Calculated properties

We ran r2SCAN-D4//ωB97X-D3(BJ) on the protonolysis reaction SnCl3I(g) + HI(g) → SnCl2I2(g) + HCl(g) and found that its reaction enthalpy at 298 K is -20.6 kJ/mol.
When the gas-phase protolysis Nb((CH3)3CN)(N(CH3)2)3 + HI → Nb((CH3)3CN)(N(CH3)2)2I + HN(CH3)2 is calculated with PBE0-D3(BJ)//ωB97X-D3(BJ) (remark: the same calculation in ωB97M-V missed its lab check on transition metals' reaction enthalpies), the reaction enthalpy at 298 K is -104.9 kJ/mol.
When the gas-phase abstraction Rh(MeCp)(chd) + F → Rh(cyclo[CH2CHCHCHCHCH])(MeCp) + HF (chd: 1,3-cyclohexadiene) is calculated with r2SCAN-D4//ωB97X-D3(BJ) (remark: the same calculation in ωB97M-V missed its lab check on transition metals' reaction enthalpies), the reaction enthalpy at 298 K is -220.8 kJ/mol.
When the protonolysis reaction Ta(CH3)3Cl2(g) + CH3CH2OH(g) → Ta(CH3CH2O)(CH3)3Cl(g) + HCl(g) is calculated with PBE0-D3(BJ)//ωB97X-D3(BJ) (remark: the same calculation in ωB97M-V missed its lab check on transition metals' reaction enthalpies), the reaction enthalpy at 298 K is -12.9 kJ/mol.
We ran PBE0-D3(BJ)//ωB97X-D3(BJ) on the gas-phase oxidative addition IrCp + NH3 → IrH(NH2)Cp (remark: the same calculation in ωB97M-V missed its lab check on transition metals' reaction enthalpies; strong spin-orbit coupling is left out) and found that its reaction enthalpy at 298 K is -296.8 kJ/mol.
When the gas-phase reaction Ni(acac)2 + SiH2I2 → Ni(acac)I + SiH2IOC(CH3)(CHC(CH3)(O)) (acac: acetylacetonate) is calculated with r2SCAN-D4//ωB97X-D3(BJ) (remark: not checked against measurements; a ground state's spin is unsure), the reaction enthalpy at 298 K is 8.8 kJ/mol.
We ran r2SCAN-D4//ωB97X-D3(BJ) on the protonolysis reaction Pt(CH3)(OH)(CO)2(g) + H2O(g) → Pt(OH)2(CO)2(g) + CH4(g) (remark: the same calculation in ωB97M-V missed its lab check on transition metals' reaction enthalpies) and found that its reaction enthalpy at 298 K is -12.4 kJ/mol.
We ran PBE0-D3(BJ)//ωB97X-D3(BJ) on the exchange reaction InH2(CH3)(g) + AlH3(g) → InH3(g) + AlH2(CH3)(g) (remark: not checked against measurements) and found that its reaction enthalpy at 298 K is -25.4 kJ/mol.
When the gas-phase reaction HfCpCl3 + Si(NH2)(OSiH3)3 → Hf(NHSi(OSiH3)3)CpCl2 + HCl (second reactant: a molecular model of an amino group on oxide; surface modeled: silicon oxynitride) is calculated with ωB97M-V//ωB97X-D3(BJ) (remark: not checked against measurements; the new group bends back onto the metal, which a surface may not allow), the reaction enthalpy at 298 K is 42.8 kJ/mol, the Gibbs energy of reaction at 100 °C and 1 bar is 75.7 kJ/mol, the Gibbs energy of reaction at 200 °C and 1 bar is 84.3 kJ/mol, the Gibbs energy of reaction at 300 °C and 1 bar is 92.9 kJ/mol and the Gibbs energy of reaction at 400 °C and 1 bar is 101.3 kJ/mol.
We ran CCSD(T)//ωB97X-D3(BJ) on the exchange reaction AlH2(CH3)(g) + BH3(g) → AlH3(g) + BH2CH3(g) (remark: not checked against measurements) and found that its reaction enthalpy at 298 K is -9.1 kJ/mol.
We ran PBE0-D3(BJ)//ωB97X-D3(BJ) on the gas-phase reaction of Al(CH3CH(CH3)O)(CH3)F with HF to form Al(CH3CH(CH3)O)F2 and CH4 and found that its reaction enthalpy at 298 K is -159.8 kJ/mol.
We ran ωB97M-V//ωB97X-D3(BJ) on the protonolysis reaction SiHCl3(g) + HBr(g) → SiHBrCl2(g) + HCl(g) and found that its reaction enthalpy at 298 K is 7.2 kJ/mol, its Gibbs energy of reaction at 100 °C and 1 bar is 4.0 kJ/mol, its Gibbs energy of reaction at 200 °C and 1 bar is 3.1 kJ/mol, its Gibbs energy of reaction at 300 °C and 1 bar is 2.3 kJ/mol and its Gibbs energy of reaction at 400 °C and 1 bar is 1.4 kJ/mol.
When the exchange reaction RhCl3(g) + Ga(CH3)3(g) → Rh(CH3)Cl2(g) + Ga(CH3)2Cl(g) is calculated with ωB97M-V//ωB97X-D3(BJ) (remark: not checked against measurements; a ground state's spin is unsure), the reaction enthalpy at 298 K is -141.0 kJ/mol, the Gibbs energy of reaction at 100 °C and 1 bar is -146.4 kJ/mol, the Gibbs energy of reaction at 200 °C and 1 bar is -148.2 kJ/mol, the Gibbs energy of reaction at 300 °C and 1 bar is -150.0 kJ/mol and the Gibbs energy of reaction at 400 °C and 1 bar is -151.8 kJ/mol.
We ran ωB97M-V//ωB97X-D3(BJ) on the protonolysis reaction Rh(NH2)2F4(g) + NH3(g) → Rh(NH2)3F3(g) + HF(g) (remark: this method missed its lab check on transition metals' reaction enthalpies; spin-contaminated) and found that its reaction enthalpy at 298 K is -29.2 kJ/mol, its Gibbs energy of reaction at 100 °C and 1 bar is -29.0 kJ/mol, its Gibbs energy of reaction at 200 °C and 1 bar is -28.9 kJ/mol, its Gibbs energy of reaction at 300 °C and 1 bar is -28.9 kJ/mol and its Gibbs energy of reaction at 400 °C and 1 bar is -29.0 kJ/mol.
We ran PBE0-D3(BJ)//ωB97X-D3(BJ) on the exchange reaction MoO2(CH3)Cl(g) + Al(CH3)3(g) → MoO2(CH3)2(g) + Al(CH3)2Cl(g) (remark: not checked against measurements) and found that its reaction enthalpy at 298 K is -31.6 kJ/mol.
When the gas-phase ligand exchange Sc(Me-amd)Cp2 + AlH3 → ScH(Me-amd)Cp + AlH2Cp (Me-amd: N,N'-dimethylacetamidinate) is calculated with PBE0-D3(BJ)//ωB97X-D3(BJ) (remark: not checked against measurements), the reaction enthalpy at 298 K is 105.8 kJ/mol.
When the gas-phase abstraction pathway from Zn(C2H5)2 + O to Zn(C2H4)(C2H5) + OH is calculated with PBE0-D3(BJ)//ωB97X-D3(BJ), the reaction enthalpy at 298 K is -47.9 kJ/mol.
We ran PW6B95-D3(BJ)//ωB97X-D3(BJ) on the gas-phase protolysis Rh(MeCp)(chd) + HI → Rh(chd)I + MeCpH (MeCpH: 1-methylcyclopentadiene, chd: 1,3-cyclohexadiene) (remark: the same calculation in ωB97M-V missed its lab check on transition metals' reaction enthalpies) and found that its reaction enthalpy at 298 K is 56.3 kJ/mol.
When the exchange reaction Ir(CH3)3F3(g) + Al(CH3)3(g) → Ir(CH3)4F2(g) + Al(CH3)2F(g) is calculated with PW6B95-D3(BJ)//ωB97X-D3(BJ) (remark: not checked against measurements; strong spin-orbit coupling is left out), the reaction enthalpy at 298 K is -157.5 kJ/mol.
We ran PW6B95-D3(BJ)//ωB97X-D3(BJ) on the exchange reaction Ti(CH3)Cl3(g) + AlI3(g) → Ti(CH3)Cl2I(g) + AlClI2(g) (remark: not checked against measurements) and found that its reaction enthalpy at 298 K is 3.6 kJ/mol.
We ran r2SCAN-D4//ωB97X-D3(BJ) on the gas-phase abstraction reaction of WOF4 with SiH3 to give WOF3 and SiH3F (remark: the same calculation in ωB97M-V missed its lab check on transition metals' reaction enthalpies; strong spin-orbit coupling is left out) and found that its reaction enthalpy at 298 K is -55.5 kJ/mol.
We ran PBE0-D3(BJ)//ωB97X-D3(BJ) on the gas-phase protolysis MoH(CH3O)Cp2 + CH3OH → Mo(CH3O)2Cp2 + H2 (remark: the same calculation in ωB97M-V missed its lab check on transition metals' reaction enthalpies) and found that its reaction enthalpy at 298 K is 25.5 kJ/mol.
When the protonolysis reaction WO(OH)Cl3(g) + H2O(g) → WO(OH)2Cl2(g) + HCl(g) is calculated with PBE0-D3(BJ)//ωB97X-D3(BJ) (remark: the same calculation in ωB97M-V missed its lab check on transition metals' reaction enthalpies), the reaction enthalpy at 298 K is -1.6 kJ/mol.
We ran r2SCAN-D4//ωB97X-D3(BJ) on the protonolysis channel of the gas-phase RhCl3 + CH3C(O)OH reaction leading to Rh(CH3C(O)O)Cl2 + HCl (remark: the same calculation in ωB97M-V missed its lab check on transition metals' reaction enthalpies; a ground state's spin is unsure) and found that its reaction enthalpy at 298 K is -59.9 kJ/mol.
We ran r2SCAN-D4//ωB97X-D3(BJ) on the gas-phase protolysis Ru(acac)2(CO)2 + HCl → Ru(acac)Cl(CO)2 + Hacac (Hacac: acetylacetone (enol), acac: acetylacetonate) (remark: the same calculation in ωB97M-V missed its lab check on transition metals' reaction enthalpies) and found that its reaction enthalpy at 298 K is 67.6 kJ/mol.
We ran ωB97M-V//ωB97X-D3(BJ) on the gas-phase ligand exchange Rh(acac)(cod) + SiH(CH3)3 → RhH(cod) + Si(CH3)3(OC(CH3)(CHC(CH3)(O))) (acac: acetylacetonate, cod: 1,5-cyclooctadiene) (remark: not checked against measurements) and found that its reaction enthalpy at 298 K is 125.3 kJ/mol, its Gibbs energy of reaction at 100 °C and 1 bar is 109.6 kJ/mol, its Gibbs energy of reaction at 200 °C and 1 bar is 105.7 kJ/mol, its Gibbs energy of reaction at 300 °C and 1 bar is 101.9 kJ/mol and its Gibbs energy of reaction at 400 °C and 1 bar is 98.0 kJ/mol.
When the protonolysis reaction RuO(OH)F3(g) + H2O(g) → RuO(OH)2F2(g) + HF(g) is calculated with PBE0-D3(BJ)//ωB97X-D3(BJ) (remark: the same calculation in ωB97M-V missed its lab check on transition metals' reaction enthalpies), the reaction enthalpy at 298 K is -31.3 kJ/mol.
We ran PBE0-D3(BJ)//ωB97X-D3(BJ) on the protonolysis reaction WO(CH3O)F3(g) + CH3OH(g) → WO(CH3O)2F2(g) + HF(g) (remark: the same calculation in ωB97M-V missed its lab check on transition metals' reaction enthalpies) and found that its reaction enthalpy at 298 K is 9.5 kJ/mol.
When the gas-phase protolysis Ta(OH)3Cl2 + H2O → Ta(OH)4Cl + HCl is calculated with CCSD(T)//ωB97X-D3(BJ) (remark: the same calculation in ωB97M-V missed its lab check on transition metals' reaction enthalpies), the reaction enthalpy at 298 K is 10.8 kJ/mol.
We ran PW6B95-D3(BJ)//ωB97X-D3(BJ) on the gas-phase insertion ScBr3 + GeH2 → Sc(GeH2Br)Br2 (remark: the same calculation in ωB97M-V missed its lab check on transition metals' reaction enthalpies; the bond is only partly broken in the product) and found that its reaction enthalpy at 298 K is -148.8 kJ/mol.
We ran PBE0-D3(BJ)//ωB97X-D3(BJ) on the gas-phase abstraction Co(EtCp)2 + H → Co(cyclo[C(CHCH3)CHCHCHCH])(EtCp) + H2 (remark: the same calculation in ωB97M-V missed its lab check on transition metals' reaction enthalpies) and found that its reaction enthalpy at 298 K is -74.0 kJ/mol.
When the gas-phase abstraction reaction of SiCl(CH3)3 with CH3 to give SiCl(CH2)(CH3)2 and CH4 is calculated with ωB97M-V//ωB97X-D3(BJ), the reaction enthalpy at 298 K is -12.4 kJ/mol, the Gibbs energy of reaction at 100 °C and 1 bar is -15.5 kJ/mol, the Gibbs energy of reaction at 200 °C and 1 bar is -16.0 kJ/mol, the Gibbs energy of reaction at 300 °C and 1 bar is -16.3 kJ/mol and the Gibbs energy of reaction at 400 °C and 1 bar is -16.6 kJ/mol.